- Mg2InPN4 (space group No. 31), N_{i} center, atomic chemical potentials pinned by the products of host decomposition: r2SCAN with HSE06 band edges formation energy with Fermi level at valence band top (charge +3) 1.78 eV
- L-SbOF (space group No. 62), F_{O} center, in the growth limit that most favours this defect: r2SCAN+rVV10 with HSE06 band edges formation energy with Fermi level at valence band top (charge +1) -1.46 eV, formation energy with Fermi level at valence band top (charge 0) 1.33 eV, formation energy with Fermi level at valence band top (charge -1) 4.27 eV
- Ba2BiSbO6 (space group No. 148), La_{Ba} center, in the growth limit that most favours this defect: r2SCAN with HSE06 band edges formation energy with Fermi level at valence band top (charge +1) -0.64 eV, formation energy with Fermi level at valence band top (charge -1) 4.47 eV
- SrSnO3 (space group No. 74), Cl_{O} center, at (0.25, 0.04, 0.25), Wyckoff 8g, synthesis conditions most conducive to this defect: r2SCAN with HSE06 band edges (remark: further charges may be stable; The perfect crystal gains by a distortion that a defect or a carrier set off in another calculation, so it is probably unstable at 0 K, and these numbers are for the undistorted form) formation energy with Fermi level at valence band top (charge +1) -0.26 eV
- ZnMoTeO6 (space group No. 18), Mo_{Te} center, in the growth limit that most favours this defect: r2SCAN+rVV10 with HSE06 band edges (remark: further charges may be stable) formation energy with Fermi level at valence band top (charge +1) -0.40 eV
- Lu6Ge4O17 (space group P2/c), Cl on O's site, site 4g at 0.49 0.42 0.61, in the growth that favours it most: r2SCAN with HSE06 band edges formation energy with Fermi level at valence band top (charge +1) -1.94 eV
- Ba3P6O6N8 (space group P-3), Mn on Ba's site, site 2d at 1/3 2/3 0.11, in equilibrium with the phases into which the crystal would decompose: r2SCAN with HSE06 band edges (remark: further charges may be stable) formation energy with Fermi level at valence band top (charge 0) 3.48 eV, formation energy with Fermi level at valence band top (charge -1) 7.76 eV, formation energy with Fermi level at valence band top (charge -2) 13.13 eV, formation energy with Fermi level at valence band top (charge -3) 18.42 eV
- BaSb2F12 (space group No. 2), Si_{Sb} center, in the growth limit that most favours this defect: r2SCAN+rVV10 with HSE06 band edges (remark: further charges may be stable) formation energy with Fermi level at valence band top (charge 0) 0.41 eV, formation energy with Fermi level at valence band top (charge -1) 4.70 eV
- fresnoite (Ba2TiSi2O8), O_{i} center, in the growth limit that most favours this defect: r2SCAN with HSE06 band edges formation energy with Fermi level at valence band top (charge +1) 0.22 eV
- Ca2BiVO6 (space group No. 36), Mo_{V} center, in the growth limit that most favours this defect: r2SCAN with HSE06 band edges formation energy with Fermi level at valence band top (charge +1) -1.67 eV, formation energy with Fermi level at valence band top (charge 0) 1.19 eV, formation energy with Fermi level at valence band top (charge -1) 4.84 eV
- chalcopyrite AgAlSe2 (space group No. 122), Mn_{Al} center, in the growth limit that most favours this defect: r2SCAN with HSE06 band edges (remark: further charges may be stable) formation energy with Fermi level at valence band top (charge 0) 0.52 eV, formation energy with Fermi level at valence band top (charge -1) 1.35 eV
- monoclinic SrNb2O6, Nb_{Sr} center, in the growth limit that most favours this defect: r2SCAN with HSE06 band edges (remark: further charges may be stable) formation energy with Fermi level at valence band top (charge +3) -8.86 eV, formation energy with Fermi level at valence band top (charge +1) -1.45 eV
- BaSr3F8 (space group Pm-3m), V on Sr's site, in the growth that favours it most: r2SCAN with HSE06 band edges formation energy with Fermi level at valence band top (charge +3) -8.56 eV, formation energy with Fermi level at valence band top (charge +2) -7.06 eV, formation energy with Fermi level at valence band top (charge +1) -4.15 eV, formation energy with Fermi level at valence band top (charge 0) 1.36 eV, formation energy with Fermi level at valence band top (charge -1) 8.76 eV, formation energy with Fermi level at valence band top (charge -2) 17.65 eV
- BaGeTeO6 (space group No. 188), Ge_{Te} center, in the growth limit that most favours this defect: r2SCAN with HSE06 band edges (remark: further charges may be stable) formation energy with Fermi level at valence band top (charge +1) 2.44 eV
- tetragonal ZrO2, Pd_{i} center, in the growth limit that most favours this defect: r2SCAN with HSE06 band edges (remark: further charges may be stable) formation energy with Fermi level at valence band top (charge +2) -0.83 eV
- rutile (TiO2), C_{i} center, in the growth limit that most favours this defect: r2SCAN with HSE06 band edges formation energy with Fermi level at valence band top (charge +4) -7.68 eV, formation energy with Fermi level at valence band top (charge +3) -4.57 eV